Simulation summary

r2SCAN+rVV10 gives francium silver bromide (Fr3Ag2Br7) (I4/mmm) an ε1 at 633 nm of 0.24 and an imaginary relative permittivity (2nk) at 633 nm of 1.4.

DFT-r2SCAN predicts that the V-Ru-Ga compound VRu4Ga3 (I4/mmm) has an ε1 at 633 nm of 15 and an imaginary relative permittivity (2nk) at 633 nm of 29.

DFT-r2SCAN gives La4AgN (Pmmn) an ε1 at 633 nm of -3.9 and an imaginary relative permittivity (2nk) at 633 nm of 13.

DFT-r2SCAN predicts that the Sr-Co-Pd-Al compound SrCoPdAl5 (Imm2) has an ε1 at 633 nm of 0.03 and an imaginary relative permittivity (2nk) at 633 nm of 16.